Calculated properties

DFT (LDA) predicts that monoclinic Al₃GaIn₂As₆ (Cm, No. 8) has a cell volume per atom of 24 Å3/atom.